We ran PBEsol+DMFT on TiRh6Al5 (Cmmm) and found that its computed E_gap is 0.00 eV.
We ran HISS+SOC on ZrAuGa (110) (F4̄3m) (17.6 Å slab) and found that its computed E_gap is 0.00 eV.
We ran AM05 on La₂Zn₂In (100) (P4/mbm) (7.2 Å slab) and found that its computed E_gap is 0.00 eV.
When MgRuNiAl (110) (F4̄3m) (16.8 Å slab) is calculated with HSE12, the computed E_gap is 0.00 eV.
We ran HSE12s on Ca₂Ag₆Zn (P3̄m1) and found that its computed E_gap is 0.00 eV.
When Y3CuAl5 (P-62m) is calculated with DFT-HSE06, the computed E_gap is 0.00 eV.
When a sheet of WMo4S10 (Cm) (1 layer) is calculated with HSE06+D3(BJ), the computed E_gap is 2.17 eV. Measurements on Mo0.8W0.2S2 (alloy) find an optical gap of 1.82 eV (direct, exfoliated monolayer, photoluminescence gap).
When Ti₂RuRhCo₂Al₂ (P4̄m2) is calculated with SCAN+rVV10, the computed E_gap is 0.00 eV.
We ran DFT-HSE06 on TiSnS4 (Imma) and found that its computed E_gap is 0.73 eV.
We ran HSE12s on Ta₈Ir (110) (I4/mmm) (20.5 Å slab) and found that its computed E_gap is 0.00 eV.
When Sr₄Ag (010) (Fdd2) (11.3 Å slab) is calculated with DFT-r2SCAN, the computed E_gap is 0.00 eV.
When TiNi₂Cu (100) (Pmmn) (4.2 Å slab) is calculated with HSE12s, the computed E_gap is 0.00 eV.
When Ca₄RhAg₃ (101̄0) (R3̄m) (7.3 Å slab) is calculated with DFT-PBEsol, the computed E_gap is 0.00 eV.
When Y8Co3IrPd2 (Pm) is calculated with HISS, the computed E_gap is 0.00 eV.
We ran DFT-PBEsol on RhGaSb (110) (F4̄3m) (8.6 Å slab) and found that its computed E_gap is 0.00 eV.
We ran DFT-HSE06 on Sr₃LaPd₄As₄ (C2/m) and found that its computed E_gap is 0.00 eV.
We ran DFT-r2SCAN on CsAcS₂ (R3̄m) and found that its computed E_gap is 3.04 eV.
When an atomically thin sheet of FeRhSe₂ (P4̄m2) (1-layer) is calculated with PBEsol+DMFT, the computed E_gap is 0.00 eV.
When Mn₂IrRh₂PtAlGa (I2₁2₁2₁) is calculated with N12, the computed E_gap is 0.00 eV.
We ran DFT-PBEsol on ScCuB (Cmcm) and found that its computed E_gap is 0.00 eV.
When Ta₂NbO₆ (P4₂/mnm) is calculated with DFT (LDA), the computed E_gap is 0.00 eV.
When MnGaB (100) (Cmmm) (8.4 Å slab) is calculated with DFT-PBEsol, the computed E_gap is 0.00 eV.
When Mn₂ZnC (R3̄m) is calculated with HISS, the computed E_gap is 0.00 eV.
When an atomically thin sheet of HfTaS₂TeSe is calculated with DFT-r2SCAN, the computed E_gap is 0.00 eV.
When Ag₂CuVTe₄ (P4̄2m) is calculated with DSH, the computed E_gap is 1.31 eV.
When the (11-20) surface of In4PSb3 (R3m) (9.0 Å film) is calculated with DFT-PBEsol, the computed E_gap is 0.84 eV.
When CsTlTcFCl₅ (Imm2) is calculated with DFT-HSE06, the computed E_gap is 0.00 eV.
We ran DFT-PBEsol on ordered CdS₀.₈Te₀.₂ (100) (I4̄m2) (6.3 Å slab) and found that its computed E_gap is 1.11 eV. Experiment gives CdS0.8Te0.2 (alloy, wurtzite, P63mc) an optical gap of 2.0 eV (film, direct allowed transition, optical transmission).
We ran DFT-r2SCAN on the (11-20) surface of SrHOI (P63mc) (8.4 Å film) and found that its computed E_gap is 4.40 eV.
We ran DFT-PBEsol on the (101) surface of Nb2Ru3Al (P4/mmm) (11.7 Å film) and found that its computed E_gap is 0.00 eV.
When La₂ZnGa₂ (C2/m) is calculated with HISS, the computed E_gap is 0.00 eV.
We ran HSE03 on the (100) surface of BaMnP (P4/nmm) (9.4 Å film) and found that its computed E_gap is 0.00 eV.